Simulation summary

Task: estimate the DFT (r2SCAN) result for InGaZnO₄ (R3m) containing 3.1×10²¹ cm⁻³ of Br_O defects (6.25% of O sites) (crystal with Ga and Zn in separate layers, periodic array of neutral dopants, site beside 1 Ga and 3 Zn, at the undoped r2SCAN lattice, site symmetry 3m) (remark: not checked against measurements; the structure may be peculiar to so small a cell).
Answer: mean NN distance dNN of Br 2.393 angstrom, length of the shortest bond to bromine 2.363 angstrom, max. Br NN distance 2.482 angstrom, displacement Δr of Br relative to the host lattice site 0.29 angstrom, average nearest-neighbor distance of the replaced atom in the undoped crystal 1.988 angstrom and mean Δa/a0 (free cell) 1.992 %

Q: What does r2SCAN+rVV10 give for γ-InSe (R3m) with Br on 2% of the Se sites (3.4×10²⁰ cm⁻³) (bulk layered crystal, periodic array of neutral dopants, site beside 3 In (in its layer's upper half, along z), at the undoped r2SCAN+rVV10 lattice, site symmetry 3m) (remark: not checked against measurements; another form is close in energy, and other methods may prefer it)?
A: The mean NN distance dNN of Br is 2.826 angstrom, the displacement Δr of Br relative to the host lattice site is 0.11 angstrom and the average nearest-neighbor distance of the replaced atom in the undoped crystal is 2.645 angstrom.